DFT results

Task: estimate the r2SCAN result for Sc32N31 (Pm-3m) (no spin).
Answer: average volume per atom 11.6 Å³ per atom